{"compound": "GaAs", "space_group": "F-43m", "system": "90° Shockley partial, Burgers vector 1/6⟨112⟩, line along ⟨110⟩, glide plane (111), core structure: glide set, with the double-period reconstruction, dipole array with cores 20 Å apart", "method": "HSE06 on r2SCAN geometries", "remark": "not checked against measurements", "average line energy of the As- and Ga-terminated dislocation cores, sum of core, elastic strain and fault terms [eV/Å]": 0.558}
{"compound": "cubic CdTe (cadmium telluride)", "space_group": "F-43m", "system": "Lomer dislocation, Burgers vector 1/2⟨110⟩, line along ⟨110⟩, glide plane (001), lowest core structure found, dipole array with cores 23 Å apart", "method": "r2SCAN", "remark": "not checked against measurements; the cell has little or no gap, so it may not be converged; the crystal between the cell's cores is strongly sheared", "dislocation line energy (core + elastic), average of the Cd and Te cores [eV/Å]": 0.686}
{"compound": "cubic AlSb (aluminum antimonide)", "space_group": "F-43m", "system": "Lomer dislocation, Burgers vector 1/2⟨110⟩, line along ⟨110⟩, glide plane (001), core structure: 5/7 ring, dipole array with cores 22 Å apart", "method": "r2SCAN", "remark": "not checked against measurements; the crystal between the cell's cores is strongly sheared", "dislocation line energy (core + elastic), average of the Al and Sb cores [eV/Å]": 0.896, "Kb²/4π [eV/Å]": 0.443, "average excess volume per unit length of the Al-core and Sb-core dislocations [Å³/Å]": 2.7}
{"compound": "hexagonal Hf (hafnium)", "space_group": "P63/mmc", "system": "prismatic edge ⟨a⟩ dislocation, Burgers vector 1/3⟨11-20⟩, line along [0001], glide plane (1-100), dipole array with cores 24 Å apart", "method": "PBEsol", "remark": "not checked against measurements", "E_core + Eel per unit length of dislocation [eV/Å]": 0.890, "Kb²/4π [eV/Å]": 0.364, "excess volume per unit length, ΔV/L [Å³/Å]": 2.4}
{"compound": "hexagonal Ru (ruthenium metal)", "space_group": "P63/mmc", "system": "prismatic edge ⟨a⟩ dislocation, Burgers vector 1/3⟨11-20⟩, line along [0001], glide plane (1-100), dipole array with cores 21 Å apart", "method": "PBEsol", "remark": "not checked against measurements", "E_core + Eel per unit length of dislocation [eV/Å]": 2.255, "Kb²/4π [eV/Å]": 1.010, "excess volume per unit length, ΔV/L [Å³/Å]": 3.8}
{"compound": "ZnS", "space_group": "F-43m", "system": "Frank partial of vacancy type, Burgers vector 1/3⟨111⟩, line along ⟨110⟩, fault plane (111), lowest core structure found, dipole array with cores 19 Å apart", "method": "dielectric-dependent r2SCAN hybrid on r2SCAN geometries", "remark": "not checked against measurements", "average line energy of the S- and Zn-terminated dislocation cores, sum of core, elastic strain and fault terms [eV/Å]": 1.077}
{"compound": "cubic ZnTe (zinc telluride)", "space_group": "F-43m", "system": "30° Shockley partial dislocation, Burgers vector 1/6⟨112⟩, line along ⟨110⟩, glide plane (111), lowest core structure found, dipole array with cores 21 Å apart", "method": "dielectric-dependent r2SCAN hybrid on r2SCAN geometries", "remark": "not checked against measurements", "average line energy of the Te- and Zn-terminated dislocation cores, sum of core, elastic strain and fault terms [eV/Å]": 0.288}
{"compound": "cubic GaSb (gallium antimonide)", "space_group": "F-43m", "system": "90° Shockley partial dislocation, Burgers vector 1/6⟨112⟩, line along ⟨110⟩, glide plane (111), core structure: glide set, with the double-period reconstruction, dipole array with cores 21 Å apart", "method": "dielectric-dependent r2SCAN hybrid on r2SCAN geometries", "remark": "not checked against measurements", "average line energy of the Ga- and Sb-terminated dislocation cores, sum of core, elastic strain and fault terms [eV/Å]": 0.436}
{"compound": "hexagonal ZnO (zinc(II) oxide)", "space_group": "P63mc", "system": "undissociated basal screw dislocation, Burgers vector 1/3⟨11-20⟩, line along ⟨11-20⟩, core structure: shuffle set, in the middle of a six-membered ring, dipole array with cores 16 Å apart", "method": "dielectric-dependent r2SCAN hybrid on r2SCAN geometries", "remark": "not checked against measurements", "E_core + Eel per unit length of dislocation [eV/Å]": 0.631}
{"compound": "cubic C (carbon)", "space_group": "Fd-3m", "system": "90° Shockley partial dislocation, Burgers vector 1/6⟨112⟩, line along ⟨110⟩, glide plane (111), core structure: glide set, with the single-period reconstruction, dipole array with cores 12 Å apart", "method": "HSE06 on r2SCAN geometries", "remark": "not checked against measurements", "E_core + Eel + ESF per unit length of dislocation [eV/Å]": 2.258}
{"compound": "cubic Mo (molybdenum)", "space_group": "Im-3m", "system": "screw dislocations with b = 1/2⟨111⟩, Burgers vector 1/2⟨111⟩, line along ⟨111⟩, dipole array with cores 24 Å apart", "method": "r2SCAN on PBEsol geometries", "remark": "not checked against measurements", "E_core + Eel per unit length of dislocation [eV/Å]": 1.267}
{"compound": "hexagonal InN (indium(III) nitride)", "space_group": "P63mc", "system": "undissociated basal screw dislocation, Burgers vector 1/3⟨11-20⟩, line along ⟨11-20⟩, core structure: shuffle set, in the middle of a six-membered ring, dipole array with cores 17 Å apart", "method": "LAK on r2SCAN geometries", "remark": "not checked against measurements; the cell has little or no gap, so it may not be converged", "E_core + Eel per unit length of dislocation [eV/Å]": 0.935}